With GGA-PBEsol, we obtain for an N vacancy in a stack of amorphous HfO2 and amorphous SiO2 between TiN(001) electrodes with 1.7 more O per nm² (4.2 Å inside the electrode from interface 1 (with the amorphous HfO2), at a site bonded to 6 Ti, 8.6×10¹³ per cm²) (remark: one site in one model; only its sign was checked against measurements) an electron barrier shift (positive for an increase in effective work function) of -0.01 eV.
Calculations on Mo on Hf's site in a stack of monoclinic HfO2(010) between Mo(110) electrodes with 5.6 more O per nm² (3.2 angstrom from the electrode's outer atomic plane at interface no. 1, inside monoclinic HfO2, bonding partners 7 O, 9.4×10¹³ per square centimetre) with GGA-PBEsol (remark: one site in one model; only its sign was checked against measurements) yield an electron barrier shift (positive for an increase in effective work function) of 0.00 eV.
With r²SCAN, we obtain for O interstitial in a stack of amorphous Ta2O5 between two TiN(001) electrodes (2.2 Å deep in the electrode from interface 1, areal density 8.6×10¹³ cm⁻²) (remark: one site in one model; the defect moves or rebonds away from this site; the oxide holds a little charge at the Fermi level; only its sign was checked against measurements) an electron barrier shift (positive for an increase in effective work function) of -0.03 eV.
Calculations on H on O's site in a stack of monoclinic HfO2(001) between TiN(111) electrodes (N = 6.3×10¹³ cm⁻², 2.0 Å from the electrode's outermost plane at interface 1, site with 2 Hf and 1 Ti bonds) with LAK (remark: one site in one model; only its sign was checked against measurements) yield an electron barrier shift (positive for an increase in effective work function) of -0.06 eV.
With LAK, we obtain for an O vacancy in a stack of amorphous HfO2 between TaN(001) electrodes (2.1 Å from the electrode's outer plane at interface 1, at a site bonded to 3 Hf + 1 Ta, 8.0×10¹³ per cm²) (remark: one site in one model; only its sign was checked against measurements) an electron barrier shift (positive for an increase in effective work function) of 0.07 eV.
With GGA-PBEsol, we obtain for F_i in an amorphous-SiO2 stack bounded by Mo(110) electrodes, with 1.8 more O atoms per nm² (interface 1, 1.7 Å from the electrode's surface plane, 8.9×10¹³ /cm²) (remark: one site in one model; includes a wider rearrangement of the stack; only its sign was checked against measurements) an electron barrier shift (positive for an increase in effective work function) of 0.01 eV.
Calculations on interstitial F in a stack of amorphous HfO2 between Ti3AlC(001) electrodes (1.7 Å from the electrode's outer plane at interface 1, 7.2×10¹³ per cm²) with GGA-PBEsol (remark: one site in one model; the oxide holds a little charge at the Fermi level; only its sign was checked against measurements) yield an electron barrier shift (positive for an increase in effective work function) of -0.01 eV.
Calculations on V_O in the a-HfO2/W(110) stack (two W(110) electrodes, O excess of 6.2 nm⁻²) (N = 8.8×10¹³ cm⁻², 1.5 Å from the electrode's outermost plane at interface 1, site with 1 Hf and 2 W bonds) with r²SCAN (remark: one site in one model; only its sign was checked against measurements) yield an electron barrier shift (positive for an increase in effective work function) of -0.02 eV.
With LAK, we obtain for H interstitial in a TaC(001)/monoclinic HfO2(001)/TaC(001) stack (interface 1, 1.9 Å from the electrode's surface plane, 7.5×10¹³ /cm²) (remark: one site in one model; only its sign was checked against measurements) an electron barrier shift (positive for an increase in effective work function) of 0.13 eV.
Calculations on oxygen vacancy in Pt(111)/amorphous HfO2/Pt(111) capacitor stack (site in the amorphous HfO2 film with 3 Hf bonds, 3.5 Å from the electrode's outermost plane at interface 1, 9.9×10¹³ cm⁻²) with LAK (remark: one site in one model; includes another atom's leaving its site; run without spin; only its sign was checked against measurements) yield an electron barrier shift (positive for an increase in effective work function) of -0.45 eV.
With GGA-PBEsol, we obtain for interstitial O in a stack of amorphous Al2O3 between Ru(0001) electrodes (1.4 Å from the electrode's outer plane at interface 2, 10.5×10¹³ per cm²) (remark: one site in one model; only its sign was checked against measurements) an electron barrier shift (positive for an increase in effective work function) of -0.06 eV.
With LAK, we obtain for interstitial H in a stack of orthorhombic Hf0.5Zr0.5O2 between TiN(111) electrodes (interface 1, 1.8 Å from the electrode's surface plane, 6.3×10¹³ /cm²) (remark: one site in one model; the oxide holds a little charge at the Fermi level; only its sign was checked against measurements) an electron barrier shift (positive for an increase in effective work function) of 0.01 eV.
Calculations on the Ta site occupied by La in a stack of amorphous Al2O3 between two TaN(001) contacts with an extra 4.8 O per nm² (N = 8.0×10¹³ cm⁻², 0.8 Å from the electrode's outermost plane at interface 1, site with 5 N and 1 O bonds) with r²SCAN (remark: one site in one model; includes a wider rearrangement of the stack; only its sign was checked against measurements) yield an electron barrier shift (positive for an increase in effective work function) of -0.13 eV.
With GGA-PBEsol, we obtain for oxygen vacancy in Ru(0001)/amorphous HfO2/Ru(0001) capacitor stack (site in the amorphous HfO2 film with 3 Hf bonds, 3.3 Å from the electrode's outermost plane at interface 1, 10.5×10¹³ cm⁻²) (remark: one site in one model; only its sign was checked against measurements) an electron barrier shift (positive for an increase in effective work function) of -0.36 eV.
With GGA-PBEsol, we obtain for a Ti vacancy in a stack of monoclinic ZrO2(010) between TiN(001) electrodes with 5.5 more O per nm² (in the electrode's outer plane at interface 1, at a site bonded to 5 N + 1 O, 9.2×10¹³ per cm²) (remark: one site in one model; only its sign was checked against measurements) an electron barrier shift (positive for an increase in effective work function) of 0.00 eV.
With HSE, we obtain for O substituting for N in a stack of amorphous SiO2 sandwiched between TiN(001) electrodes, with 1.7 nm⁻² of excess O (electrode side of interface 2, 4.2 Å from the interface, 6 Ti neighbours, 8.6×10¹³ /cm²) (remark: one site in one model; only its sign was checked against measurements) an electron barrier shift (positive for an increase in effective work function) of -0.02 eV.